Calculated properties

Q: What does LDA give for Na2ZnSiS2Se2 [Fmm2] (+2.4% biaxial strain in the (010) plane, other dimensions held)?
A: The calculated band gap is 0.81 eV.

Q: What does PBEsol+SOC give for hcp Rh [P63/mmc]?
A: The density of states within about 0.2 eV of the Fermi level is 1.668 states/eV per atom.

Q: What does PET-OMAD-S (machine-learned potential) give for LaBS3 [C2/m]?
A: The energy of formation is -1.18 eV/atom.

Task: estimate the PBEsol result for Mg₂CuGaSe₄ [I4̄2m, tetragonal].
Answer: elastic Debye temperature 248.2 K

Task: estimate the SevenNet-l3i5 (machine-learned potential) result for YIrPO [P4/nmm, tetragonal] (remark: without LO-TO splitting).
Answer: top optical phonon 527 cm-1

Task: estimate the HISS result for Cu₂ZnBr₄ [P4̄2m, tetragonal] (external pressure of 4.5 GPa).
Answer: calculated band gap 3.55 eV

Task: estimate the PET-MAD-S 1.6 (machine-learned potential) result for SrPdF₆ [Fm3̄m, cubic] ((001) biaxial strain, ε∥ = +3%, ε⊥ = 0) (remark: without LO-TO splitting).
Answer: top optical phonon 585 cm-1

Q: What does BEEF-vdW give for Rb₂MoI₄Br₂ [I4/mmm, tetragonal]?
A: The calculated band gap is 0.00 eV.